Simulation summary

| Formula | Symmetry | System | Method | Volume [Å³ per atom] |
|---|---|---|---|---|
| monoclinic Sr₃Ca₃CoCu₂Al₃ | Cm | at 2 GPa | r²SCAN | 28.7 |
| orthorhombic V₃CrW₂ | Amm2 | - | WC | 13.6 |
| GaAl4P5 | I-4 | - | PET-OMAD-S+D3(BJ) (machine-learned potential) | 19.9 |
| SrAg2SiS4 | I222 | - | PET-OMat-S (machine-learned potential) | 22.5 |